{"compound": "3C-SiC", "space_group": "F-43m", "system": "Na at the C position, charge +2, 1 unpaired electron, Na relaxed off the site", "method": "GGA-PBEsol", "remark": "its small supercell probably lowers the symmetry; from a small supercell, whose images affect the defect strongly; rough, as an atom is too loosely held to be harmonic", "smallest eigenvalue of the on-site force-constant matrix of Na [eV/Å²]": 1.6, "middle eigenvalue of the on-site force-constant matrix of Na [eV/Å²]": 6.1, "on-site spring constant k_max of sodium in the direction of greatest stiffness [eV/Å²]": 14.4}